DFT results

- a-InGaZnO (In:Ga:Zn = 3:2:1), O atom (neighbours Zn at 1.97 Å (which has 4 O), Ga at 2.03 Å (5 O), In at 2.06 Å (4 O), In at 2.30 Å (6 O); 2.88 Å from the defect) at an O vacancy with one H 2.3 Å away (charge -1; as H on metal; the missing O was bonded to 2 In and 2 Ga; the metals nearest to the vacant site are In at 1.8 Å, Ga at 2.2 Å, In at 2.4 Å, Ga at 2.4 Å and In at 2.8 Å): HSE06 on r²SCAN geometries (remark: such values missed their lab check; a learned potential made the glass; metals trap two of the electrons, and in HSE06 such forms are almost never as stable as charge +1) C_Q (e²qQ/h) of ¹⁷O -3.11 MHz, quadrupolar asymmetry parameter η$_{Q}$ 0.68
- the gas-phase ligand exchange ReF6 + SiH2I2 → ReF5I + SiH2FI: r²SCAN-D4//ωB97X-D3(BJ) (remark: not checked against measurements; strong spin-orbit coupling is left out) ΔH$_{rxn}$ at 298 K -46.1 kJ mol⁻¹